Calculations on the Mn impurity on the (0001) surface of Ru (P6₃/mmc) (unreconstructed vicinal (01-19) surface, close-packed A-type step (square microfacet), alternating A and B steps, average terrace width 10.5 Å, one Mn per 8.1 Å of step length) with GGA-PBEsol (remark: the same calculation in r2SCAN+rVV10 missed its lab check) yield an energy gain on moving from the preferred terrace site to the preferred step site (positive if more stable at the step) of 0.24 eV, a change in step formation energy per unit length when Mn moves from a terrace site to a step site of -30 meV/Å, a log₁₀(θ_step/θ_terrace) for the most favorable step and terrace sites in the dilute Boltzmann limit at 25 °C of 4.0, a log₁₀(θ_step/θ_terrace) for the most favorable step and terrace sites in the dilute Boltzmann limit at 200 °C of 2.5 and a log₁₀(θ_step/θ_terrace) for the most favorable step and terrace sites in the dilute Boltzmann limit at 400 °C of 1.8.
With rev-vdW-DF2//r2SCAN+rVV10, we obtain for the reaction Al(NMe2)3* → Al vacancy + Al(NMe2)3(g) at a top Al atom (originally bonded to 6 F) on α-AlF₃(01-12), six-coordinated site (1.92 nm² surface cell) (remark: not checked against measurements) an etch product desorption energy of 4.45 eV.
With r²SCAN, we obtain for O diffusion along the coincidence interface of Mo(110) with N-terminated WC-type TaN(0001) (15:14 surface unit cells, twist angle 0.4°, in-plane strain in TaN of 1.4% and -0.7%) (remark: this method missed its lab check; an idealized interface; metastable, as the host can rebuild around the defect) a Q ∥ [-111] (incl. any defect formation) of 2.24 eV and a Q ∥ [1-12] (incl. any defect formation) of 1.92 eV.
With r2SCAN on r2SCAN+rVV10 geometries, we obtain for a C atom (bonded to 3 H and N; C-N 1.49 Å) of intact adsorbed HNMe2 on AlN(0001) with 0.75 F per top-layer Al atom (adsorption density 1.00 nm⁻²) (remark: the slab has an unscreened polarization field; a bond of the surface opens) a ground-state QTAIM charge of C of 0.27 e, a C Bader charge (core-hole state, incl. hole charge) of -0.82 e and a change in adsorbate Bader electron population from the ground state to the core-hole state (overestimates electron transfer) of 0.15.
With PBEsol on HSE06 geometries, we obtain for a boron-for-silicon substitution neighboring an interstitial lithium atom in alpha-quartz SiO₂ (charge +1, spin 1/2, about C1 symmetry, nucleus: O with 2 Si at 1.60 to 1.63 Å, 2.51 Å from the atom with the most spin) a ¹⁷O Fermi contact term of -1.83 MHz, an anisotropic ¹⁷O hyperfine coupling constant b (A∥ = a + 2b) of -19.6 MHz, a ¹⁷O quadrupolar coupling constant CQ of -4.51 MHz and an integrated spin magnetization in the atom's Voronoi volume of 0.116 electrons.
Calculations on a manganese-for-lanthanum substitution in A-La₂O₃ (charge 0, spin 2, about C1 symmetry, nucleus: O with 1 Mn at 1.89 Å and 3 La at 2.41 to 2.53 Å, 1.89 Å from the atom with the most spin, mean of 2 alike) with DD-PBE0 on HSE06 geometries yield a ¹⁷O Fermi contact term of -0.32 MHz, an anisotropic ¹⁷O hyperfine coupling constant b (A∥ = a + 2b) of 2.42 MHz, a ¹⁷O quadrupolar coupling constant CQ of -2.86 MHz and an integrated spin magnetization in the atom's Voronoi volume of 0.039 electrons.
Calculations on CHF₃(ads) on clean Al(111) (non-dissociative adsorption, θ = 0.91 nm⁻²) with r2SCAN+rVV10 yield a work function change upon adsorption of 0.20 eV.
With rev-vdW-DF2, we obtain for Al(EtCp)(CH3)2 adsorbed on Al/Ru-terminated RuAl(110) (remark: an adsorbate's ring lies on the surface, and has nearly left its metal) a zero-point energy change on adsorption (ΔZPE) of -0.09 eV, an adsorption-induced work function change at a coverage of one adsorbate per 1.77 nm² of -0.63 eV and a maximum harmonic vibrational wavenumber of the adsorbate of 3072 cm⁻¹.
Calculations on a Zn atom (with a share of the trapped electrons; neighbours O at 1.91 and 1.99 Å; nearest metal Ga at 2.35 Å; 4.66 Å from the defect) at interstitial H (charge -1; as a hydroxyl; nearest metals Ga at 2.5 Å, Zn at 2.6 Å, Zn at 2.7 Å, Ga at 2.7 Å and Ga at 3.6 Å) in amorphous Ga-Zn oxide (Ga:Zn = 1:1) with r²SCAN (remark: a learned potential made the glass; metals trap two of the electrons; includes a lasting rearrangement of the glass) yield a defect-induced increase in the s-electron population of the atom's sphere of 0.14.
Calculations on an intermediate of the gas-phase reaction Hf(CH3)2Cp2 + SiCl(OSiH3)3 → Hf(CH3)2CpCl + Si(OSiH3)3(cyclo[CHCHCHCHCH]) (singlet, whose only reacting bonds are the old Hf-C and the new Si-C; second reactant: a molecular model of a chloride; surface modeled: silica) with ωB97X-D3(BJ) yield a Hf–C distance (bond broken in the reaction) of 2.50 Å, a bond order (Mayer) of the Hf–C bond broken on going from reactants to products of 1.22, a Si–Cl distance (bond broken in the reaction) of 3.30 Å, a bond order (Mayer) of the Si–Cl bond broken on going from reactants to products of 0.12, a Hf-Cl internuclear distance for the bond formed in going from reactants to products of 4.07 Å and a Mayer bond order of the new Hf–Cl bond made by the reaction of 0.05.
Calculations on CH₃CH₂OH* → CH₃CH₂O* + H* on Ir(111) at a MeCp precoverage of 1.9 nm⁻² (surface cell area 1.61 nm²) with harmonic transition-state theory on RPBE//rev-vdW-DF2 (remark: the reactant is unbound in this method, so this means little) yield a log10 k_fwd (s⁻¹) at 200 °C of 6.8, a log10 k_fwd (s⁻¹) at 300 °C of 7.7 and a log10 k_fwd (s⁻¹) at 400 °C of 8.4.
Calculations on a sulfur-for-oxygen substitution neighboring a sulfur-for-oxygen substitution in baddeleyite-type HfO₂ (most stable geometry for each charge state) with r²SCAN (remark: one charge would lose its carrier to a band; not checked against measurements) yield a charge-state transition level (0/-) referenced to the VBM of 4.65 eV, a pressure coefficient of ε(0/-1) − EV of 28 meV/GPa and a pressure coefficient of EC − ε(0/-1) of -22 meV/GPa.
Calculations on the gas-phase protolysis B(CH3)3 + PH3 → CH3B(CH3)PH2 + CH4 with PW6B95-D3(BJ)//ωB97X-D3(BJ) (remark: the same calculation in ωB97M-V missed its lab check on activation energies) yield an activation enthalpy ΔH‡ at 298 K for the singlet pathway from isolated reactants of 108.1 kJ/mol.
With GGA-PBEsol, we obtain for an interstitial molybdenum atom in hexagonal GeO₂ (in the energetically most favorable arrangement on its migration route) (remark: a rival form or path lies close; not checked against measurements) a defect relaxation volume in charge state +2 at EF = E_VBM of 23.7 Å^3 and a charge-state +2 relaxation volume, Fermi level pinned to the conduction band edge of 33.7 Å^3.
With r2SCAN+rVV10, we obtain for (CH3)2NH adsorbed on a bare RuO₂(110) slab (non-dissociative adsorption, θ = 0.85 nm⁻²) (remark: the slab's magnetism is unchecked; the slab's magnetism is probably much exaggerated) a shortest N(adsorbate)-Ru(surface) bond length of 2.17 Å, a smallest H-acceptor separation among adsorbate-donated N-H···O hydrogen bonds of 2.02 Å, a largest C-N bond length change upon adsorption of 0.022 Å, a largest N-H bond length change upon adsorption of 0.016 Å and a largest C-H bond length change upon adsorption of -0.010 Å.
With optB88-vdW//rev-vdW-DF2, we obtain for the CH₃O adsorbate on Rh(111) precovered with acetylacetonate (acac) at an areal density of 1.9 nm⁻² (1.57 nm² cell, acac: acetylacetonate) (remark: the same calculation in rev-vdW-DF2 missed its lab check on clean surfaces; the clean surface's cell may differ in width) a coverage-induced change in adsorption energy from the clean surface (positive if weaker) of -0.07 eV.
Calculations on Pd on Sc's site in ScAl (Pm-3m) with r²SCAN (remark: not checked against measurements; may not be converged with the cell's size) yield a heat of solution of palladium (references: bulk Pd and bulk Sc) of -0.46 eV.
Calculations on a carbon-for-oxygen substitution neighboring a magnesium-for-zirconium substitution in monoclinic ZrO₂ (P2₁/c) (charge 0, spin 1, on the O site with 3 Zr at a mean 2.09 Å, about C1 symmetry, nucleus: O with 3 Zr at 2.15 to 2.21 Å and 1 Mg at 2.27 Å, 2.7 Å from the atom with the most spin) with DD-PBE0 on HSE06 geometries yield a ¹⁷O Fermi contact term of -9.07 MHz, an anisotropic ¹⁷O hyperfine coupling constant b (A∥ = a + 2b) of -2.28 MHz, a ¹⁷O quadrupolar coupling constant CQ of 0.89 MHz and an integrated spin magnetization in the atom's Voronoi volume of 0.038 electrons.
With r2SCAN+rVV10, we obtain for the etch step *NiBr + *Br → NiBr2(g) (the Ni is an adatom, and takes Br from the terrace) on Ni(111) with a terrace Br coverage of 4.8 nm⁻² (0.83 nm² surface cell) (remark: another form of the site takes a further ligand with no barrier; the open-shell product is less sure) a ΔE_ZPE for the reaction to the separated products of -0.02 eV.
With ωB97M-V/SMD//B3LYP-D4, we obtain for the oxidation of Si(OSiH₃)₂(OH)-CH₃ (a cluster model of low-k organosilicate glass, OSG) at the Si-C bond by H₂O₂ in the presence of F⁻ in water (3 additional explicit water molecules, 1 M preassociated etchant, stepwise oxidation) (remark: this method missed its lab check; the change with temperature is unreliable; probably too high, as this functional overestimates saddles with a long O-O bond) an activation free energy at 80 °C (largest rise from the reactants or any earlier minimum) of 175.0 kJ/mol and a log10 of the pseudo-first-order Eyring rate constant per bond in s⁻¹ at 80 °C and 1 mol/L preassociated etchant of -13.0.
With r²SCAN, we obtain for an O atom (neighbours Ga at 1.91 Å (which has 3 O), Zn at 1.94 Å (4 O), Zn at 2.00 Å (4 O), Zn at 2.00 Å (3 O); 2.5 Å from the defect) at an O vacancy holding one H (charge +1; as H on metal; the missing O was bonded to 1 Ga and 3 Zn; nearest metals Ga at 1.7 Å, Zn at 2.2 Å, Zn at 2.3 Å, Zn at 2.6 Å and Zn at 3.4 Å) in a-Ga-Zn-O (cation ratio Ga:Zn = 1:2) (remark: not checked against measurements; a learned potential made the glass; without the cell's charged background, about 0.2 eV higher per unit of positive charge; with the core hole its sign may differ) an initial-state chemical shift of the O 1s binding energy from its mean in the defect-free film of 0.30 eV and a defect-induced initial-state shift in the O 1s binding energy of the same atom of 0.51 eV.
Calculations on Ni(CH₂CHCH₂)₂(ads) → Ni(CH₂CHCH₂)(ads) + CH₂CHCH₂(ads) on NiSi(111) (Ni/Si termination, Ni precoverage 7.8 nm⁻²) (surface cell area 1.16 nm²) with harmonic transition-state theory on RPBE//rev-vdW-DF2 (remark: an adsorbed state may be short-lived; the barrier may be far too high, as the path may not begin at the reactant's lowest pose; may be too fast, as any rise to the separated fragments isn't counted) yield a log10 k_fwd (s⁻¹) at 200 °C of 7.4, a log10 k_fwd (s⁻¹) at 300 °C of 8.3 and a log10 k_fwd (s⁻¹) at 400 °C of 9.0.
With TASK, we obtain for a Si dangling bond (backed by two Si and one Ge) with N in place of the Si near the interface of HfO2/SiO2 on Si0.5Ge0.5(001) strained to Si (0.6 Å into the Si0.5Ge0.5 from interface 1, the upper (001) face of Si0.5Ge0.5 against SiO2) (remark: one site in one model; shallow levels aren't counted) a thermodynamically stable charge state for EF at the Si₀.₅Ge₀.₅ valence band maximum of 0.00 e and a q (EF at Si₀.₅Ge₀.₅ CBM) of -2 e.
Calculations on the reaction Si2Cl6(g) → SiCl3* + SiCl3* (dissociative adsorption) at the two atoms of one dimer (bare Ge and bare Ge) on otherwise H-passivated Ge(001)-2×1 surface (2.56 nm² surface cell) with transition-state theory on rev-vdW-DF2//r2SCAN+rVV10 (remark: r2SCAN+rVV10 missed its lab check on barriers; a higher saddle may lie on the way; a lower path may exist; other bonds change too) yield a log rate (base 10, s⁻¹ per free site) with the gas at 1 Torr as the initial state, at 300 °C of -3.8, a log rate (base 10, s⁻¹ per free site) with the gas at 1 Torr as the initial state, at 400 °C of -3.2 and a log rate (base 10, s⁻¹ per free site) with the gas at 1 Torr as the initial state, at 500 °C of -2.7.